First-principles data

Zn$_{2}$HfSc, (110)-cut slab, about 9 Å thick by r2SCAN → average DOS within approximately ±0.2 eV of the Fermi level 0.870 states/eV per atom
monoclinic VHfO$_{4}$(010) surface [P2/c, #13], 5.1 Å film by PBEsol → average DOS within approximately ±0.2 eV of the Fermi level 0.363 states/eV per atom, spin polarization ratio near the Fermi energy 99.96 %, largest single-site spin moment (m$_{max}$) 0.751 μ_B
tetragonal WV$_{2}$Si$_{2}$ [P4/mbm, #127] by r2SCAN → average DOS within approximately ±0.2 eV of the Fermi level 0.699 states/eV per atom
Ag$_{2}$Pd$_{3}$Pt, (001)-cut slab, about 8 Å thick (on the ordered crystal's own axes), with Au for the outermost Ag by MS-B86bl → average DOS within approximately ±0.2 eV of the Fermi level 1.206 states/eV per atom
CaHgSn [P63mc] by r2SCAN → average DOS within approximately ±0.2 eV of the Fermi level 0.120 states/eV per atom
orthorhombic Zn$_{2}$PdBa [Cmcm, #63] by HSE06 → average DOS within approximately ±0.2 eV of the Fermi level 0.395 states/eV per atom
trigonal Sn$_{2}$Zn$_{2}$CaSr(11$\bar{2}$0) surface [P3m1, #156], 9.3 Å film by PBEsol → average DOS within approximately ±0.2 eV of the Fermi level 0.231 states/eV per atom
CrRh [P4/mmm] by r2SCAN+SOC → average DOS within approximately ±0.2 eV of the Fermi level 0.791 states/eV per atom